First-principles data

HfTiRh₆ in P4/mmm, neutral Rh-on-Ti antisite defect, 32 atoms per supercell by HSE06 → N(E) within ~0.4 eV of EF 0.589 states/eV per atom
rocksalt CdSe by BEEF-vdW → N(E) within ~0.4 eV of EF 0.332 states/eV per atom
HfZr₂In in P4/mmm by optB88-vdW → N(E) within ~0.4 eV of EF 0.932 states/eV per atom
Au₆Si in P4/mmm by r²SCAN → N(E) within ~0.4 eV of EF 0.304 states/eV per atom